Calculations on AlSi2Y2 (Immm) with r2SCAN meta-GGA yield a D(E) averaged from about 0.2 eV below to about 0.2 eV above EF of 0.444 states/eV per atom.

Calculations on CN3Nb2V2 (Imm2) with r2SCAN+rVV10 yield a D(E) averaged from about 0.2 eV below to about 0.2 eV above EF of 0.492 states/eV per atom.